Simulation summary

r²SCAN+rVV10 predicts that the etch step (*Ge)2(*SiH)Ge• + CCl4(g) → (*Ge)2(*SiH)GeCl + CCl3(g) (the dangling bond taking Cl from CCl4) on hydrogen-passivated Si<sub>0.5</sub>Ge<sub>0.5</sub>(100)-2×1 surface with a single H bonded to every dimer atom (lateral cell size: 1.22 nm²) (remark: one random arrangement of the alloy) has a Ge-Cl distance at the transition state (a bond that the reaction forms) of 2.74 Å and a Cl-C distance at the transition state (a bond that the reaction breaks) of 1.91 Å.